DFT results

Al₄GaInN₆ [Cm, monoclinic], neutral vacancy on the N sublattice (site 5 of 6), supercell size: 36 atoms, reference: pure elements | PET-OMat-S (machine-learned potential) | energy of formation: 2.00 eV
Sn₃S₅Se [P3m1, trigonal], neutral Sn self-interstitial, supercell size: 36 atoms, reference: pure elements | PBE+D3(BJ) (remark: doubtful) | energy of formation: 0.37 eV
Mo₂WS₆, neutral W-on-Mo antisite defect in a sheet, supercell size: 36 atoms, reference: pure elements | PET-MAD-S 1.6 (machine-learned potential) | energy of formation: 0.21 eV
NiS [P3̄m1, trigonal], neutral vacancy on the Ni sublattice, 36-site supercell, μ_Ni at the Ni-rich limit | PBEsol (remark: doubtful: it includes the strain energy of another functional's geometry) | energy of formation: 0.33 eV
MoTaSe₄ [P6̄m2, hexagonal], neutral vacancy on the Se sublattice (next to 3 Mo), supercell size: 24 atoms, reference: pure elements | r²SCAN+rVV10 (remark: doubtful: it includes the strain energy of another functional's geometry) | energy of formation: 3.47 eV
Mg3CdH5F3 [Amm2], neutral H vacancy (site 2 of 2), 24-atom cell, from the pure elements | LDA (remark: doubtful: it includes the strain energy of another functional's geometry) | energy of formation: 1.34 eV
PtRuGeSi [P2₁, monoclinic], neutral vacancy on the Si sublattice, supercell size: 32 atoms, reference: pure elements | LAK (remark: doubtful: it includes the strain energy of another functional's geometry) | energy of formation: 0.57 eV
PbMgCSe [R3m, rhombohedral], neutral C-on-Se antisite defect, supercell size: 28 atoms, reference: pure elements | PBEsol | energy of formation: 3.62 eV
Ta2O5 [Cmmm], neutral O vacancy (site 2 of 3), 28-atom cell, Ta-rich | MACE-MPA-0 (machine-learned potential) | energy of formation: 0.87 eV
NiMnF₄ [Cmmm, orthorhombic], neutral vacancy on the Mn sublattice, supercell size: 24 atoms, reference: pure elements | r²SCAN+rVV10 (remark: doubtful: it includes the strain energy of another functional's geometry) | energy of formation: 4.83 eV
ScCsBr₂Cl [Cmmm, orthorhombic], neutral vacancy on the Sc sublattice, referenced to the elemental phases, 30 atoms per supercell, biaxial ε∥ = +2.25% in (110) | MACE-MPA-0 (machine-learned potential) | energy of formation: -1.88 eV
BiNb₆Sb [Pm3̄, cubic], neutral vacancy on the Sb sublattice, supercell size: 32 atoms, reference: pure elements | PET-MAD-S 1.6 (machine-learned potential) | energy of formation: 4.94 eV
Nb₂LiNaO₆ [R3, rhombohedral], neutral vacancy on the Li sublattice, supercell size: 40 atoms, reference: pure elements | PET-OMat-S (machine-learned potential) | energy of formation: 3.88 eV
W2MoSi6 [C222], neutral Si vacancy (next to 1 Mo, 5 Si and 4 W), 36-atom cell, from the pure elements | PBEsol | energy of formation: 1.37 eV
FeSi-type CoSi, neutral vacancy on the Si sublattice, 32-site supercell, μ_Si at the Si-rich limit | r2SCAN | energy of formation: 2.16 eV
ordered Si₀.₅Ge₀.₅ [P1, triclinic], neutral vacancy on the Ge sublattice (next to 1 Ge and 3 Si), 36-site supercell, μ_Ge at the Ge-rich limit | PET-OMat-S (machine-learned potential) | energy of formation: 3.31 eV
ZnCdMg₂O₄ [P3m1, trigonal], neutral vacancy on the Cd sublattice, supercell size: 32 atoms, reference: pure elements | MS2 (remark: doubtful: it includes the strain energy of another functional's geometry) | energy of formation: 4.42 eV
Al₂NP [R3m, rhombohedral], neutral vacancy on the N sublattice, supercell size: 28 atoms, reference: pure elements | vdW-DF-C09 (remark: doubtful: it includes the strain energy of another functional's geometry) | energy of formation: 3.95 eV
NbSiC₂ [P3m1, trigonal], neutral vacancy on the Nb sublattice (site 1 of 3), supercell size: 48 atoms, reference: pure elements | PBEsol | energy of formation: 4.45 eV
Ti₂CSn MAX phase, neutral C self-interstitial, 32-atom supercell, +1.6% in-plane biaxial strain, (0001)-oriented in the ordered crystal's frame, pure-element reservoirs | PBEsol | energy of formation: 2.55 eV
BiAgS₂ [R3̄m, rhombohedral], neutral vacancy on the Ag sublattice, supercell size: 28 atoms, reference: pure elements | LDA | energy of formation: 0.18 eV
3C-SiC [F-43m], neutral C interstitial, 54-atom cell, C-rich | LDA | energy of formation: 6.97 eV
α-cristobalite SiO₂ [P4₁2₁2, tetragonal], neutral vacancy on the O sublattice, 24-site supercell, μ_O at the O-rich limit | PBE | energy of formation: 5.09 eV
Ga3AlP4 [P-4m2], neutral P-on-Ga antisite (site 2 of 2), 32-atom cell, from the pure elements | SevenNet-l3i5 (machine-learned potential) | energy of formation: 1.88 eV
GaN, neutral vacancy on the Ga sublattice, 36-site supercell, μ_N at the N-rich limit | rSCAN (remark: doubtful: it includes the strain energy of another functional's geometry) | energy of formation: 6.60 eV
ordered In₀.₂₅Ga₀.₇₅N [P3m1, trigonal], neutral vacancy on the Ga sublattice (site 3 of 3), supercell size: 32 atoms, reference: pure elements | r2SCAN | energy of formation: 6.72 eV
Zn₂MgO₃ [P3m1, trigonal], neutral vacancy on the O sublattice (site 4 of 6), supercell size: 36 atoms, reference: pure elements | PBEsol | energy of formation: 3.85 eV
ordered Ba₀.₅Sr₀.₅F₂ [Pmn2₁, orthorhombic], neutral vacancy on the F sublattice (next to 1 Ba and 2 Sr), supercell size: 24 atoms, reference: pure elements | SevenNet-l3i5 (machine-learned potential) | energy of formation: 5.77 eV
MoTaS₄ [P6̄m2, hexagonal], neutral Mo-on-Ta antisite defect, supercell size: 24 atoms, reference: pure elements | MACE-MPA-0 (machine-learned potential) (remark: doubtful: it includes the strain energy of another functional's geometry) | energy of formation: 0.22 eV
TaBe₁₂ [C2/m, monoclinic], neutral Ta-on-Be antisite defect (14-fold site), 26-site supercell, μ_Be at the Be-rich limit | PBE (remark: doubtful: it includes the strain energy of another functional's geometry) | energy of formation: 3.51 eV
SnGe₃SSe₃ [Pm, monoclinic], neutral vacancy on the Se sublattice (site 3 of 3), supercell size: 32 atoms, reference: pure elements | LDA (remark: doubtful: it includes the strain energy of another functional's geometry) | energy of formation: 2.68 eV
LiAsF₆ [R3̄, rhombohedral], neutral F self-interstitial, supercell size: 32 atoms, reference: pure elements | WC | energy of formation: 1.45 eV